Calculated properties

tetragonal H<sub>5</sub>Na<sub>3</sub>Zn [I4/mcm]
functional: DFT (r2SCAN)
hole mass (in the ab plane): 1.3 m_e
hole mass (along c): 1.4 m_e

rhombohedral C<sub>2</sub>GaLiO<sub>6</sub> [R-3]
functional: DFT (r2SCAN)
hole mass (in the ab plane): 2.4 m_e
hole mass (along c): 23 m_e

tetragonal N<sub>4</sub>SrWZn<sub>2</sub> [I-42m]
functional: DFT (r2SCAN)
hole mass (in the ab plane): 0.82 m_e
hole mass (along c): 5.1 m_e

trigonal AgCl<sub>6</sub>CoSc [P-31c]
functional: r2SCAN+U
hole mass (in the ab plane): 3.4 m_e
hole mass (along c): 2.2 m_e

monoclinic sodium antimony disulfide [C2/m]
functional: DFT (r2SCAN)
hole mass (along b): 0.057 m_e
hole mass (along c): 0.57 m_e
hole mass (normal to the bc plane): 9.2 m_e

rhombohedral CuF<sub>6</sub>Mn [R-3]
functional: r2SCAN+U
hole mass (in the ab plane): 2.0 m_e
hole mass (along c): 2.5 m_e

hexagonal CmHAt<sub>2</sub> [P6<sub>3</sub>/mmc]
functional: r2SCAN+rVV10
hole mass (in the ab plane): 1.2 m_e
hole mass (along c): 1.0 m_e

RbPbTiCl6 [P1]
functional: r2SCAN+U+rVV10
hole mass (at 4° from [01−1]): 3.7 m_e
hole mass (at 9° from the normal to the bc plane): 16 m_e
hole mass (at 9° from [011]): 34 m_e

CsSnPS4 [Pnma]
functional: r2SCAN+rVV10
hole mass (along c): 0.49 m_e
hole mass (along b): 2.1 m_e

monoclinic AuGeKS<sub>3</sub> [P2<sub>1</sub>/c]
functional: r2SCAN+rVV10
hole mass (along b): 2.1 m_e
hole mass (at 9° from [101]): 6.4 m_e
hole mass (at 3° from [10−1]): 8.7 m_e

monoclinic Cl<sub>7</sub>Mn<sub>2</sub>Tl<sub>2</sub> [C2/m]
functional: r2SCAN+U+rVV10
hole mass (at 5° from c): 0.90 m_e
hole mass (along b): 2.0 m_e
hole mass (at 5° from the normal to the bc plane): 5.0 m_e

monoclinic Na<sub>4</sub>O<sub>8</sub>PtSc<sub>3</sub> [C2/m]
functional: DFT (r2SCAN)
hole mass (at 16° from a): 7.0 m_e
hole mass (along b): 7.0 m_e
hole mass (at 16° from the normal to the ab plane): 19 m_e

rhombohedral AsOYZn [R-3m]
functional: DFT (r2SCAN)
hole mass (in the ab plane): 0.30 m_e
hole mass (along c): 3.2 m_e

monoclinic CuScSrTe<sub>3</sub> [P2<sub>1</sub>/m]
functional: r2SCAN+rVV10
hole mass (along b): 0.23 m_e
hole mass (at 11° from [101]): 1.1 m_e
hole mass (at 6° from [10−1]): 6.3 m_e

orthorhombic AsP<sub>2</sub>Rb<sub>2</sub> [Fmmm]
functional: r2SCAN+rVV10
hole mass (along b): 0.48 m_e
hole mass (along a): 0.99 m_e
hole mass (along c): 1.4 m_e

Na2La(CO3)(PO4) [No. 11]
functional: DFT (r2SCAN)
hole mass (along a): 4.4 m_e
hole mass (along c): 40 m_e

CsPd2Cl5 [Pnma]
functional: r2SCAN+rVV10
hole mass (along b): 5.5 m_e
hole mass (along c): 14 m_e
hole mass (along a): 37 m_e

CaAlF5 [P21/c]
functional: DFT (r2SCAN)
hole mass (at 4° from the normal to the bc plane): 6.5 m_e
hole mass (along b): 28 m_e
hole mass (at 4° from c): 50 m_e

Li2Dy2ZrS6 [C2/m]
functional: DFT (r2SCAN)
hole mass (at 5° from the normal to the ab plane): 0.49 m_e
hole mass (at 5° from a): 2.1 m_e
hole mass (along b): 2.1 m_e

monoclinic BrIIn [C2]
functional: r2SCAN+rVV10
hole mass (along b): 0.76 m_e
hole mass (at 2° from the normal to the bc plane): 0.80 m_e
hole mass (at 2° from c): 1.9 m_e

orthorhombic Ba<sub>2</sub>InLuSe<sub>5</sub> [Cmc2<sub>1</sub>]
functional: r2SCAN+rVV10
hole mass (along b): 0.56 m_e
hole mass (along c): 2.1 m_e
hole mass (along a): 2.4 m_e

monoclinic I<sub>6</sub>KPa [C2/m]
functional: r2SCAN+rVV10
hole mass (along b): 0.75 m_e
hole mass (at 13° from the normal to the ab plane): 1.5 m_e
hole mass (at 13° from a): 3.3 m_e

monoclinic Fe<sub>7</sub>Mg<sub>2</sub>O<sub>12</sub> [C2/c]
functional: r2SCAN+U
hole mass (at 9° from [101]): 2.3 m_e
hole mass (at 18° from [10−1]): 5.8 m_e

TlSc2F7 [Cmmm]
functional: DFT (r2SCAN)
hole mass (along c): 3.6 m_e
hole mass (along b): 4.2 m_e
hole mass (along a): 8.9 m_e

tetragonal O<sub>2</sub>PoY<sub>2</sub> [I4/mmm]
functional: DFT (r2SCAN)
hole mass (in the ab plane): 0.25 m_e
hole mass (along c): 8.3 m_e

tetragonal ClFeO<sub>4</sub>W [P4/nmm]
functional: r2SCAN+U+rVV10
hole mass (in the ab plane): 4.6 m_e
hole mass (along c): 8.4 m_e

trigonal CdO<sub>8</sub>Ra<sub>3</sub>Si<sub>2</sub> [P-3m1]
functional: DFT (r2SCAN)
hole mass (in the ab plane): 7.5 m_e
hole mass (along c): 1.7 m_e

rhombohedral CoO<sub>12</sub>Pu<sub>3</sub>Rb<sub>2</sub> [R-3m]
functional: DFT (r2SCAN)
hole mass (in the ab plane): 11 m_e
hole mass (along c): 36 m_e

orthorhombic Cl<sub>3</sub>CuKTl [Cmcm]
functional: r2SCAN+rVV10
hole mass (along a): 3.5 m_e
hole mass (along c): 3.7 m_e
hole mass (along b): 21 m_e

K3(CO3)F [No. 167]
functional: DFT (r2SCAN)
hole mass (in the ab plane): 7.4 m_e
hole mass (along c): 18 m_e

Cs3TlU2Se6 [C2/m]
functional: r2SCAN+rVV10
hole mass (along b): 1.1 m_e
hole mass (along c): 45 m_e

monoclinic Na<sub>2</sub>O<sub>8</sub>P<sub>2</sub>Th [C2/c]
functional: DFT (r2SCAN)
hole mass (at 3° from [101]): 5.3 m_e
hole mass (along b): 6.7 m_e
hole mass (at 13° from [10−1]): 19 m_e